Simulation summary

Task: estimate the HSE06 result for Al on Ga's site next to Mg on Ga's site in wurtzite GaN (P63mc) (charge 0, spin 1/2, about C1 symmetry, nucleus: Mg with 4 N at 2.04 to 2.05 Å, part of the defect, 2.05 Å from the atom with the most spin) (remark: may not be the lowest state of this charge; not fully relaxed; the cell is far too small for this state; the isotropic part lacks core polarization).
Answer: ²⁵Mg isotropic hyperfine coupling constant 2.02 MHz and b(²⁵Mg) = (A∥ − a)/2 -0.17 MHz

Task: estimate the r2SCAN on HSE06 geometries result for Mg on Al's site next to interstitial H in wurtzite AlN (P63mc) (charge -1, spin 1/2, about Cs symmetry, nucleus: Mg with 4 N at 2.02 to 2.05 Å, part of the defect, 2.32 Å from the atom with the most spin) (remark: this charge is never the stable one; the isotropic part lacks core polarization).
Answer: ²⁵Mg isotropic hyperfine coupling constant -0.57 MHz and b(²⁵Mg) = (A∥ − a)/2 -0.17 MHz

Q: What does r2SCAN on HSE06 geometries give for Mg on In's site next to Zn on In's site in bixbyite In2O3 (Ia-3) (charge -1, spin 1/2, on the In site with 6 O at a mean 2.18 Å and the In site with 6 O at a mean 2.19 Å, about C1 symmetry, nucleus: Mg with 6 O at 2.10 to 2.18 Å, part of the defect, 2.18 Å from the atom with the most spin) (remark: this charge is never the stable one; the isotropic part lacks core polarization)?
A: The ²⁵Mg isotropic hyperfine coupling constant is 1.98 MHz and the b(²⁵Mg) = (A∥ − a)/2 is -0.19 MHz.

Q: What does DD-PBE0 on HSE06 geometries give for Mg(Ga)-N(O) in beta-Ga2O3 (C2/m, no. 12) (charge +3, spin 1/2, on the O site with 3 Ga at a mean 1.91 Å and the Ga site with 6 O at a mean 2.00 Å, about C1 symmetry, nucleus: Mg with 5 O at 1.93 to 2.17 Å, part of the defect, 2.62 Å from the atom with the most spin) (remark: the isotropic part lacks core polarization)?
A: The ²⁵Mg isotropic hyperfine coupling constant is 0.61 MHz and the b(²⁵Mg) = (A∥ − a)/2 is 0.16 MHz.

Q: What does DD-PBE0 on HSE06 geometries give for Ga(Mg)-Li(Mg) in MgO (charge -1, spin 1/2, about C2v symmetry, nucleus: Mg with 6 O at 2.07 to 2.14 Å, 4.09 Å from the atom with the most spin, mean of 2 alike) (remark: this charge is never the stable one; the isotropic part lacks core polarization)?
A: The ²⁵Mg isotropic hyperfine coupling constant is -5.87 MHz and the b(²⁵Mg) = (A∥ − a)/2 is -0.29 MHz.

Task: estimate the PBEsol on HSE06 geometries result for Mg(Al)-H(i) in theta-Al2O3 (charge +1, spin 1/2, on the Al site with 6 O at a mean 1.93 Å, about C1 symmetry, nucleus: Mg with 6 O at 1.94 to 2.17 Å, part of the defect, 2.11 Å from the atom with the most spin) (remark: HSE06, which gave the structure, may spread the hole too far; the isotropic part lacks core polarization).
Answer: ²⁵Mg isotropic hyperfine coupling constant 1.49 MHz and b(²⁵Mg) = (A∥ − a)/2 -0.13 MHz

Q: What does PBEsol on HSE06 geometries give for Ge(Zr)-Mg(Zr) in baddeleyite (ZrO2) (charge -1, spin 1/2, about C1 symmetry, nucleus: Mg with 6 O at 2.07 to 2.32 Å, part of the defect, 2.91 Å from the atom with the most spin) (remark: this charge is never the stable one; the isotropic part lacks core polarization)?
A: The ²⁵Mg isotropic hyperfine coupling constant is 0.09 MHz and the b(²⁵Mg) = (A∥ − a)/2 is -0.16 MHz.

Task: estimate the HSE06 result for Mg(Hf)-N(O) in ferroelectric orthorhombic HfO2 (charge +2, spin 1/2, on the O site with 3 Hf at a mean 2.10 Å, about C1 symmetry, nucleus: Mg with 6 O at 1.93 to 2.36 Å and 1 N at 2.29 Å, part of the defect, 2.29 Å from the atom with the most spin) (remark: the electron may be partly the host's own; the isotropic part lacks core polarization).
Answer: ²⁵Mg isotropic hyperfine coupling constant 2.17 MHz and b(²⁵Mg) = (A∥ − a)/2 0.18 MHz

Task: estimate the HSE06 result for Mg(Si)-Si(C) in 4H-SiC (4H polytype, charge +3, spin 1/2, on the quasi-cubic site of C and the quasi-cubic site of Si, about Cs symmetry, nucleus: Mg with 3 C at 2.15 to 2.52 Å and 3 Si at 2.37 to 2.39 Å, part of the defect, 2.37 Å from the atom with the most spin) (remark: the isotropic part lacks core polarization).
Answer: ²⁵Mg isotropic hyperfine coupling constant -5.66 MHz and b(²⁵Mg) = (A∥ − a)/2 -4.33 MHz